Computed values

Formula & Symmetry & Case & Method & Result \\
\hline
Ga2B3N3As2 & Cm & Ge substituting for As (3-fold site), 25% Ge & r2SCAN meta-GGA & a-axis length 10.51 Å; b-axis length 3.008 Å; cell parameter along the c axis 7.762 Å; doped-site bond distance d_avg, averaged over the 3 nearest neighbours 2.031 Å; lattice volume change on a per-atom basis -0.491 % \\
Ba2CuSi3 & Fmmm, No. 69 & - & r2SCAN meta-GGA & a-axis length 8.343 Å; b-axis length 10.06 Å; cell parameter along the c axis 14.44 Å; mass density 4.629 g/cm^3; mean NN distance 2.754 Å; average distance from Cu to its 3 nearest neighbors 2.403 Å \\
BaCrS2 & P4/nmm & - & DFT (PBEsol) & a-axis length 4.533 Å; cell parameter along the c axis 8.934 Å; mass density 4.585 g/cm^3; mean NN distance 2.540 Å; shortest interatomic contact 2.348 Å \\
delafossite CuInO2 & - & aluminum incorporated on the indium sublattice (Al_In), 1 in every 7 substituted & r2SCAN meta-GGA & a-axis length 3.241 Å; cell parameter along the c axis 17.26 Å; doped-site bond distance d_avg, averaged over the 6 nearest neighbours 1.948 Å; lattice volume change on a per-atom basis -4.300 % \\
ordered ZrTa0.25Nb0.75N2 & Amm2, No. 38 & - & r2SCAN meta-GGA & a-axis length 5.530 Å; b-axis length 6.144 Å; cell parameter along the c axis 10.65 Å \\
Ti5Ni7 & P-3m1, No. 164 & - & r2SCAN meta-GGA & a-axis length 4.783 Å; cell parameter along the c axis 7.727 Å; mass density 7.054 g/cm^3; mean NN distance 2.486 Å; shortest interatomic contact 2.338 Å \\
ordered In0.5Al0.5Sb & R3m, No. 160 & - & r2SCAN meta-GGA & a-axis length 4.501 Å; cell parameter along the c axis 22.07 Å; mass density 4.957 g/cm^3; mean NN distance 2.715 Å; shortest interatomic contact 2.670 Å \\
YbNi5 & P6/mmm, No. 191 & iron incorporated on the nickel sublattice (Fe_Ni) (8-fold site), 1 in every 30 substituted & DFT (PBEsol) & a-axis length 4.812 Å; cell parameter along the c axis 3.889 Å; doped-site bond distance d_avg, averaged over the 8 nearest neighbours 2.383 Å; lattice volume change on a per-atom basis 0.311 % \\
InSbSe3 & - & lead incorporated on the indium sublattice (Pb_In) in a sheet, 1 in every 4 substituted & r2SCAN meta-GGA & a-axis length 4.001 Å; b-axis length 6.929 Å; height difference Δz between the highest and lowest atoms 6.997 Å; doped-site bond distance d_avg, averaged over the 6 nearest neighbours 3.017 Å; areal strain based on area per atom 1.416 % \\
BeZn3S4 & P-43m, No. 215 & gallium incorporated on the zinc sublattice (Ga_Zn), 1 in every 12 substituted & r2SCAN meta-GGA & a-axis length 5.285 Å; doped-site bond distance d_avg, averaged over the 4 nearest neighbours 2.466 Å; lattice volume change on a per-atom basis 1.487 % \\
L12 TiRh3 & - & bismuth incorporated on the titanium sublattice (Bi_Ti), 25% Bi-doped & r2SCAN meta-GGA & a-axis length 3.866 Å; doped-site bond distance d_avg, averaged over the 12 nearest neighbours 2.794 Å; lattice volume change on a per-atom basis 3.650 % \\
K2Ag2ZrS4 & C222, No. 21 & - & DFT (PBEsol) & a-axis length 5.946 Å; b-axis length 12.97 Å; cell parameter along the c axis 5.931 Å; mass density 3.727 g/cm^3; mean NN distance 2.662 Å; average distance from Ag to its 4 nearest neighbors 2.546 Å \\
PtPd6Cd & P4/mmm, No. 123 & - & r2SCAN meta-GGA & a-axis length 3.933 Å; cell parameter along the c axis 8.007 Å; mass density 12.69 g/cm^3; mean NN distance 2.780 Å; average distance from Cd to its 12 nearest neighbors 2.815 Å \\
CsCl-type CoSi & Pm-3m & Al substituting for Co, 1 in 16 & r2SCAN meta-GGA & a-axis length 2.778 Å; doped-site bond distance d_avg, averaged over the 8 nearest neighbours 2.497 Å; lattice volume change on a per-atom basis 1.620 % \\
SrPdAs & Cmcm, No. 63 & - & r2SCAN meta-GGA & a-axis length 4.290 Å; b-axis length 7.400 Å; cell parameter along the c axis 8.968 Å; mass density 6.275 g/cm^3; mean NN distance 2.758 Å; average distance from Sr to its 12 nearest neighbors 3.337 Å \\
ordered Ga0.625Al0.375Sb & Cm, No. 8 & germanium incorporated on the aluminum sublattice (Ge_Al) (site 2 of 3), 1 in every 6 substituted & r2SCAN meta-GGA & a-axis length 15.13 Å; b-axis length 8.735 Å; cell parameter along the c axis 7.536 Å; doped-site bond distance d_avg, averaged over the 4 nearest neighbours 2.709 Å; lattice volume change on a per-atom basis 0.809 % \\
Mg2Ni3In3 & P63/mcm, No. 193 & - & r2SCAN meta-GGA & a-axis length 7.495 Å; cell parameter along the c axis 5.470 Å \\
Pt7Cu & Fm-3m, No. 225 & cobalt incorporated on the platinum sublattice (Co_Pt) (next to 12 Pt), 1 in every 28 substituted & r2SCAN meta-GGA & a-axis length 7.786 Å; doped-site bond distance d_avg, averaged over the 12 nearest neighbours 2.713 Å; lattice volume change on a per-atom basis -0.730 % \\
Zr3Fe & P4/mmm & Zn substituting for Fe, 1 in 8 & DFT (PBEsol) & a-axis length 3.203 Å; cell parameter along the c axis 7.352 Å; doped-site bond distance d_avg, averaged over the 8 nearest neighbours 2.797 Å; lattice volume change on a per-atom basis 1.017 % \\
Hf6FeIn2 & P-62m, No. 189 & - & r2SCAN meta-GGA & a-axis length 8.000 Å; cell parameter along the c axis 3.353 Å \\
Ca3MnGa3Ge2 & - & (10-10) film, about 12 Å thick (on the ordered crystal's own axes) & DFT (PBEsol) & a-axis length 4.257 Å; b-axis length 6.958 Å; mean NN distance 2.753 Å; height difference Δz between the highest and lowest atoms 11.04 Å \\
Cu2CdSnS2Se2 & C2, No. 5 & gallium incorporated on the tin sublattice (Ga_Sn), 1 in every 4 substituted & r2SCAN meta-GGA & a-axis length 12.48 Å; b-axis length 5.666 Å; cell parameter along the c axis 5.679 Å; doped-site bond distance d_avg, averaged over the 4 nearest neighbours 2.365 Å; lattice volume change on a per-atom basis -1.670 % \\
ZrMo2B4 & C2/m & - & r2SCAN meta-GGA & a-axis length 4.542 Å; b-axis length 13.93 Å; cell parameter along the c axis 3.132 Å \\
Rh2InSn & I4/mmm & - & r2SCAN meta-GGA & a-axis length 4.376 Å; cell parameter along the c axis 6.992 Å; mass density 10.90 g/cm^3; mean NN distance 2.801 Å; shortest interatomic contact 2.801 Å \\